Calculated properties

According to DFT (LDA), SnB2TiS6 [R-3] (-0.5% biaxial strain in the (0001) plane) has an energy relative to the unstrained cell of 0.394 meV/atom and a mean in-plane stress, positive in tension of -0.581 GPa. At the hybrid DFT (HSE06) level, orthorhombic NiGe [Pnma] (-3% biaxial strain in the (001) plane) (remark: doubtful) shows an energy relative to the unstrained cell of 21.90 meV/atom. According to DFT (r2SCAN), In2CdGeSbAs3 [No. 8] (-1.5% [010] uniaxial strain) has an energy relative to the unstrained cell of 1.414 meV/atom and a uniaxial stress, positive in tension of -1.023 GPa. According to DFT (r2SCAN), AlP [No. 136] (+3% [001] uniaxial strain) has an energy relative to the unstrained cell of 7.949 meV/atom and a uniaxial stress, positive in tension of 3.943 GPa. According to r2SCAN+rVV10, SeS [No. 1] (+3% (010) biaxial strain, out-of-plane dimension fixed) (remark: doubtful: it relaxed to a cell whose proportions differ from the given one's by over 8%) has an energy relative to the unstrained cell of 10.72 meV/atom and a mean in-plane stress, positive in tension of 2.103 GPa. At the DFT (r2SCAN) level, ZnLiRbS2 [No. 15] (+4.5% (100) biaxial strain) shows an energy relative to the unstrained cell of 16.25 meV/atom and a mean in-plane stress, positive in tension of 2.478 GPa. According to SevenNet-0 (machine-learned potential), chalcopyrite ZnGeP2 [I-42d] (+0.5% biaxial strain in the (110) plane) has an energy relative to the unstrained cell of 0.337 meV/atom and a mean in-plane stress, positive in tension of 0.528 GPa. At the DFT (LDA) level, BiTeS [C2/m] (+1.2% uniaxial strain along [010]) shows an energy relative to the unstrained cell of 0.576 meV/atom and a uniaxial stress, positive in tension of 0.536 GPa. According to DFT (PBEsol), CuIn2AsSe2 [I-4m2] (+3% biaxial strain in the (001) plane, other dimensions held) has an energy relative to the unstrained cell of 17.02 meV/atom and a mean in-plane stress, positive in tension of 3.417 GPa. According to DFT (PBEsol), anticotunnite Li2O (+1.6% uniaxial deformation along [100], cell otherwise fixed) has an energy relative to the unstrained cell of 0.757 meV/atom and a uniaxial stress, positive in tension of 2.928 GPa. At the MACE-MPA-0 (machine-learned potential) level, GaMn2Ti [No. 225] (-2.4% (001) biaxial strain) shows an energy relative to the unstrained cell of 8.429 meV/atom and a mean in-plane stress, positive in tension of -4.043 GPa. According to PET-OMAD-S (machine-learned potential), GaIr2Mg [No. 123] (-1.5% (100) biaxial strain) has an energy relative to the unstrained cell of 7.555 meV/atom and a mean in-plane stress, positive in tension of -5.970 GPa. At the DFT (PBEsol) level, Al2GaInN4 [No. 166] (+1% (0001) biaxial strain) shows an energy relative to the unstrained cell of 3.260 meV/atom and a mean in-plane stress, positive in tension of 5.448 GPa. At the DFT (PBEsol) level, Na2TaBiO6 [R3] (-1.6% biaxial strain in the (10-10) plane) shows an energy relative to the unstrained cell of 4.952 meV/atom and a mean in-plane stress, positive in tension of -4.057 GPa. At the Stillinger-Weber (force field) level, ZnCd4SSe4 [Imm2] (+3% shear strain between [100] and [010]) shows an energy relative to the unstrained cell of 1.984 meV/atom and a shear stress of 0.813 GPa. According to DFT (PBEsol), CaMgO2 [No. 166] (-0.8% (0001) biaxial strain) has an energy relative to the unstrained cell of 1.339 meV/atom and a mean in-plane stress, positive in tension of -2.377 GPa.